DFT results

compound	case	functional	remark	result
transition state for gas-phase ligand exchange between SiH2Cl2 and BH3 to give SiH3Cl and BH2Cl	singlet pathway	ωB97X-D3(BJ)	-	magnitude of the imaginary frequency 197 cm-1; Si-B distance (additional bond between the two reactants) 2.26 Å; Si-B Mayer bond order (additional bond between the two reactants) 0.29; total Hirshfeld charge on the first reactant's atoms 0.11 e
the transition state of the gas-phase silylation Nb(CH3O)5 + SiH4 → Nb(CH3O)4(SiH3) + CH3OH	singlet path	ωB97X-D3(BJ)	-	magnitude of the imaginary frequency 1219 cm-1; Nb-H distance (additional bond between the two reactants) 2.11 Å; Nb-H Mayer bond order (additional bond between the two reactants) 0.16; total Hirshfeld charge on the first reactant's atoms 0.14 e
the transition state of the gas-phase reaction Si(CH3)3(OCH3) + B(OH)(OSiH3)2 → Si(CH3)3(OB(OSiH3)2) + CH3OH	singlet path; second reactant: a molecular model of boron's hydroxyl; surface modeled: silica	ωB97X-D3(BJ)	-	magnitude of the imaginary frequency 187 cm-1; total Hirshfeld charge on the first reactant's atoms 0.19 e
transition state of the gas-phase reaction MoOF4 + SiH3OH → Mo(OSiH3)(OH)F4	singlet path; second reactant: a molecular model of a lone silanol, in its smallest model; surface modeled: silica	ωB97X-V	-	magnitude of the imaginary frequency 1324 cm-1; total Hirshfeld charge on the first reactant's atoms 0.00 e
transition state of the gas-phase abstraction Al(CH3CH(CH3)O)(CH3)2 + OH → Al(CH3CH(CH3)O)(CH2)(CH3) + H2O	doublet PES	ωB97X-D3(BJ)	-	magnitude of the imaginary frequency 1195 cm-1; Al-O distance (additional bond between the two reactants) 1.87 Å; Al-O Mayer bond order (additional bond between the two reactants) 0.70; total Hirshfeld charge on the first reactant's atoms 0.09 e; net spin population on the first reactant's atoms 0.94
the transition state of the gas-phase ligand exchange WH2Cp2 + AlCl3 → WHCp2Cl + AlHCl2	singlet path	ωB97X-D3(BJ)	-	magnitude of the imaginary frequency 342 cm-1; W-Al distance (additional bond between the two reactants) 3.48 Å; W-Al Mayer bond order (additional bond between the two reactants) 0.18; total Hirshfeld charge on the first reactant's atoms 0.44 e
gas-phase protolysis transition state [WF6···(CH3)3CNH2]‡ leading to W((CH3)3CNH)F5 + HF	singlet pathway	ωB97X-D3(BJ)	-	magnitude of the imaginary frequency 223 cm-1; total Hirshfeld charge on the first reactant's atoms -0.14 e
transition state for gas-phase oxidative addition of CH4 to RhCl(CO) to give RhH(CH3)Cl(CO)	triplet PES	ωB97X-D3(BJ)	-	magnitude of the imaginary frequency 217 cm-1; total Hirshfeld charge on the first reactant's atoms 0.06 e; net spin population on the first reactant's atoms 1.75
the transition state of the gas-phase ligand exchange SiCl4 + AlI3 → SiCl3I + AlClI2	singlet path	ωB97X-D3(BJ)	-	magnitude of the imaginary frequency 77 cm-1; total Hirshfeld charge on the first reactant's atoms 0.00 e
the transition state of the gas-phase oxidative addition Rh(acac)(CO) + N2H4 → Rh(acac)(NH2)2(CO)	singlet path; acac: acetylacetonate	ωB97X-D3(BJ)	spin-contaminated	magnitude of the imaginary frequency 1070 cm-1; total Hirshfeld charge on the first reactant's atoms -0.01 e; magnitude of the net spin population on the first reactant's atoms 0.42
transition state of the gas-phase protolysis Rh(cod)Cp + CH3OH → Rh(CH3O)(cod) + CpH	singlet path; cod: 1,5-cyclooctadiene	ωB97X-D3(BJ)	-	magnitude of the imaginary frequency 701 cm-1; total Hirshfeld charge on the first reactant's atoms 0.13 e
GaF3 + HCl → GaClF2 + HF protolysis transition state in the gas phase	singlet pathway	ωB97X-D3(BJ)	-	magnitude of the imaginary frequency 544 cm-1; total Hirshfeld charge on the first reactant's atoms -0.13 e
the transition state of the gas-phase silylation ScCp2Cl + SiH4 → Sc(SiH3)Cp2 + HCl	singlet path	ωB97X-D3(BJ)	-	magnitude of the imaginary frequency 369 cm-1; total Hirshfeld charge on the first reactant's atoms 0.16 e